Calculated properties

According to transition-state theory on HSE06-D3(BJ)//r2SCAN+rVV10, the reaction O-La(C5H5)2* + H2O → O-La(C5H5)(OH)* + CpH (co-reactant's ligand exchange; following O-H* + LaCp3 → O-La(C5H5)2* + CpH; the grafted La is bonded to two O and two OH of the surface) on (101) surface of α-cristobalite SiO2 with 4.9 Q³ silanols per nm² (1.63 nm² cell) (remark: r2SCAN+rVV10 missed its lab check on barriers; a lower path may exist) has a log10 k for the surface reaction of the adsorbed reactant (k in s⁻¹, 300 °C) of 5.3 and a log10 k for the surface reaction of the adsorbed reactant (k in s⁻¹, 400 °C) of 6.6.